Calculated properties

ordered Cd0.5Hg0.5S0.5Se0.5 (R3m) was studied in DFT (PBE), where its length of lattice vector a equals 4.312 Å, its c equals 21.14 Å, its ρ_calc equals 6.204 g/cm³, its average nearest-neighbor distance equals 2.618 Å and its smallest interatomic separation equals 2.594 Å. Pt substituting for Co in CoP3 (Im-3) (1 in 8) was studied in DFT (PBEsol), where its length of lattice vector a equals 7.699 Å, its mean distance between the dopant and its 6 nearest neighbours equals 2.341 Å and its change in cell volume per atom equals 2.382 %. Within DFT (r2SCAN), cadmium incorporated on the indium sublattice (next to 2 As and 2 Sb) in ordered InAs0.25Sb0.75 (Amm2) (x_Cd = 6.25%) is found to have a length of lattice vector a of 4.558 Å, a b lattice parameter of 9.068 Å, a c of 12.92 Å, a mean distance between the dopant and its 4 nearest neighbours of 2.776 Å and a change in cell volume per atom of -0.443 %. WMoTe4 (Pmmn) was studied in rev-vdW-DF2, where its length of lattice vector a equals 3.536 Å, its b lattice parameter equals 14.08 Å, its c equals 6.126 Å, its ρ_calc equals 8.604 g/cm³, its average nearest-neighbor distance equals 2.733 Å and its average interlayer distance d equals 7.042 Å. A (11-20)-cut slab of ordered Sc0.5In0.5N (thickness ≈ 7 Å) was studied in DFT (PBE), where its length of lattice vector a equals 5.552 Å, its b lattice parameter equals 6.168 Å, its average nearest-neighbor distance equals 2.069 Å and its geometric thickness (center to center of the outermost atoms) equals 5.453 Å. Within DFT (PBEsol), wurtzite aluminum nitride is found to have a length of lattice vector a of 3.113 Å and a c of 4.983 Å. Experiment gives it a = 3.11, c = 4.982 Å (fully relaxed). ordered TaW0.5Mo0.5Si4 (Cmm2) was studied in DFT (r2SCAN), where its length of lattice vector a equals 4.594 Å, its b lattice parameter equals 7.962 Å and its c equals 9.159 Å. Lu substituting for Th in ThTiB4 (Cmmm) (1 in 4) was studied in DFT (r2SCAN), where its length of lattice vector a equals 7.544 Å, its b lattice parameter equals 9.656 Å, its c equals 3.672 Å, its mean distance between the dopant and its 18 nearest neighbours equals 2.872 Å and its change in cell volume per atom equals -2.454 %. Within DFT (PBE), boron incorporated on the carbon sublattice (next to 3 Si and 1 Sn) in ordered SnSi1.5Ge0.5C2 (P3m1) (on 1 of 16 sublattice sites) is found to have a length of lattice vector a of 3.441 Å, a c of 14.52 Å, a mean distance between the dopant and its 4 nearest neighbours of 2.115 Å and a change in cell volume per atom of 0.645 %. MoPBr (P63mc) was studied in PBE+D3(BJ), where its length of lattice vector a equals 3.209 Å, its c equals 12.29 Å, its ρ_calc equals 6.268 g/cm³, its average nearest-neighbor distance equals 2.488 Å and its average interlayer distance d equals 6.143 Å. Antimony incorporated on the niobium sublattice in 3R-niobium disulfide (R3m) (x_Sb = 14.3%) was studied in r2SCAN+D3(BJ), where its length of lattice vector a equals 3.374 Å, its c equals 18.19 Å, its mean distance between the dopant and its 6 nearest neighbours equals 2.622 Å and its change in cell volume per atom equals 2.880 %. Within DFT (PBEsol), CuPt-ordered InGaSb2 (R3m) is found to have a length of lattice vector a of 4.457 Å, a c of 21.89 Å, a ρ_calc of 5.661 g/cm³, an average nearest-neighbor distance of 2.690 Å and a smallest interatomic separation of 2.645 Å. Within DFT (r2SCAN), mercury incorporated on the aluminum sublattice (site 1 of 3) in Al5B2P7 (Cm) (on 1 of 10 sublattice sites) is found to have a length of lattice vector a of 6.483 Å, a b lattice parameter of 25.76 Å, a c of 3.605 Å, a mean distance between the dopant and its 4 nearest neighbours of 2.499 Å and a change in cell volume per atom of 0.860 %. Within DFT (PBEsol), In substituting for Si (next to 4 Ge) in SiGe (P-6m2) (25% In) is found to have a length of lattice vector a of 3.940 Å, a c of 13.57 Å, a mean distance between the dopant and its 4 nearest neighbours of 2.631 Å and a change in cell volume per atom of 6.497 %. Mg3CdZn2O6 (P3m1) was studied in DFT (PBE), where its length of lattice vector a equals 3.339 Å and its c equals 16.13 Å. Antimony incorporated on the tellurium sublattice (site 4 of 6) in ordered Mg0.5Cd0.5Te (P3m1) (on 1 of 18 sublattice sites) was studied in DFT (r2SCAN), where its length of lattice vector a equals 4.589 Å, its c equals 22.69 Å, its mean distance between the dopant and its 4 nearest neighbours equals 2.793 Å and its change in cell volume per atom equals -0.056 %. Pt3PdSi4 (Pm) was studied in DFT (PBEsol), where its length of lattice vector a equals 5.574 Å, its b lattice parameter equals 3.567 Å and its c equals 5.957 Å. Ti3Pt3GeSi2 (P3) was studied in DFT (PBE), where its length of lattice vector a equals 6.498 Å and its c equals 3.771 Å. ordered GeSe0.5Te0.5 (P21/m) was studied in r2SCAN+rVV10, where its length of lattice vector a equals 9.170 Å, its b lattice parameter equals 3.981 Å, its c equals 12.30 Å, its ρ_calc equals 5.603 g/cm³, its average nearest-neighbor distance equals 2.629 Å and its conventional unit cell angle β equals 111.7 deg. ordered In0.4Al0.6As (C2) was studied in DFT (PBEsol) (remark: doubtful), where its length of lattice vector a equals 13.03 Å. Within PBE+D3(BJ), ordered In0.5Ga0.5S0.5Se0.5 (R3m) is found to have a length of lattice vector a of 3.819 Å, a c of 23.97 Å, a ρ_calc of 4.861 g/cm³, an average nearest-neighbor distance of 2.506 Å and an average interlayer distance d of 7.991 Å. Within PBE+D3(BJ), CrAlO2Cl2 (Pmm2) is found to have a length of lattice vector a of 3.161 Å, a b lattice parameter of 3.783 Å and a c of 7.805 Å. Within DFT (r2SCAN), silver incorporated on the silicon sublattice in rutile-type silica (on 1 of 8 sublattice sites) is found to have a length of lattice vector a of 4.254 Å, a c of 2.740 Å, a mean distance between the dopant and its 6 nearest neighbours of 1.986 Å and a change in cell volume per atom of 5.971 %. Sn2SeS3 (P-3m1) was studied in r2SCAN+D3(BJ), where its length of lattice vector a equals 7.398 Å, its c equals 6.043 Å, its ρ_calc equals 4.783 g/cm³, its average nearest-neighbor distance equals 2.597 Å and its Sn–neighbour distance averaged over the 6 closest atoms equals 2.605 Å. Fluorine incorporated on the carbon sublattice (site 3 of 4) in Zr2Ta5C7 (C2/m) (on 1 of 21 sublattice sites) was studied in DFT (r2SCAN), where its length of lattice vector a equals 5.571 Å, its b lattice parameter equals 3.216 Å, its c equals 18.46 Å, its mean distance between the dopant and its 6 nearest neighbours equals 2.503 Å and its change in cell volume per atom equals 1.354 %. Within DFT (r2SCAN), lead incorporated on the indium sublattice (site 2 of 5) in In5AlAs6 (P1) (on 1 of 10 sublattice sites) is found to have a length of lattice vector a of 4.290 Å, a b lattice parameter of 7.442 Å, a c of 11.38 Å, a mean distance between the dopant and its 4 nearest neighbours of 2.761 Å and a change in cell volume per atom of 2.115 %. Within DFT (PBE), S substituting for P (next to 1 Al and 3 B) in Al3B2P5 (Cm) (1 in 15) is found to have a length of lattice vector a of 6.315 Å, a b lattice parameter of 18.39 Å, a c of 3.679 Å, a mean distance between the dopant and its 4 nearest neighbours of 2.373 Å and a change in cell volume per atom of 1.351 %. Within DFT (r2SCAN), ordered YTa0.5Nb0.5O4 (C2) is found to have a length of lattice vector a of 7.029 Å, a b lattice parameter of 10.98 Å and a c of 5.076 Å. Within DFT (PBE), cubic inverse perovskite Ca3SiO is found to have a length of lattice vector a of 4.713 Å, a ρ_calc of 2.606 g/cm³, an average nearest-neighbor distance of 2.552 Å and a Si–neighbour distance averaged over the 12 closest atoms of 3.333 Å. Within DFT (PBEsol), Si8C7Ge (Pm) is found to have a length of lattice vector a of 5.552 Å, a b lattice parameter of 3.125 Å, a c of 10.68 Å and a conventional unit cell angle β of 99.85 deg. Within DFT (PBEsol), HfSiO4 (hafnium silicate) (Pmn21) is found to have a length of lattice vector a of 2.980 Å, a b lattice parameter of 9.139 Å, a c of 4.457 Å, a ρ_calc of 7.402 g/cm³, an average nearest-neighbor distance of 1.860 Å and a smallest interatomic separation of 1.753 Å. In experiments on HfSiO4 (tetragonal, I41/amd), the density is 7 g/cm³ (298 K). Si substituting for Al (site 2 of 4) in IrAl (P3m1) (under -3% of biaxial strain in the (0001) plane, 1 in 16) was studied in DFT (PBE), where its length of lattice vector a equals 2.777 Å, its c equals 16.77 Å, its mean distance between the dopant and its 12 nearest neighbours equals 2.644 Å and its change in cell volume per atom equals -0.202 %.